With ensemble Monte Carlo (on r2SCAN's valleys corrected by HSE06), we obtain for Ag2InGaO4 (P2/m) (bands: hse06, direction: fastest, kelvin: 600, field: 100, length: 50) a maximum electron drift velocity (T = 600 K) of 1.831 10⁷ cm/s, a field E at which electron v_d reaches 90% of v_max at 600 K of 180 kV/cm, an electric field at peak electron drift velocity at 600 K of 230 kV/cm, a v_drift (electrons, F = 100 kV/cm, T = 600 K) of 0.96 10⁷ cm/s, a mean electron energy ⟨E⟩ (F = 100 kV/cm, T = 600 K) of 0.111 eV and an average electron velocity over the first 50 nm at 100 kV/cm and 600 K of 0.88 10⁷ cm/s.